Simulation summary

Task: estimate the r2SCAN+rVV10//rev-vdW-DF2 result for CHCHCCHO* + O* -> CHCHCCO* + OH* on Rh (100) (remark: the same calculation in rev-vdW-DF2 missed its lab check).
Answer: ΔE‡ from the separately adsorbed reactants 1.73 eV

Q: What does transition-state theory on r2SCAN+rVV10 give for the reaction Si-O + NH3 → Si-NH2 + H-O of one molecule with one Si-O bond in TiSi2O6 (amorphous) (a single typical 1.63 Å bond between the attacked Si (bound to 4 O) and the leaving O (bound to 2 Si, bond angle 126°)) (remark: not checked against measurements; a learned potential made the glass; other bonds change too; may be several orders of magnitude too high; the search is unsure in glasses with a metal; includes the molecule's move from another atom, where it may react more easily; no tunnelling or back reaction)?
A: The log10 rate coefficient (s⁻¹, molecule already at the bond, 25 °C) is -25.3.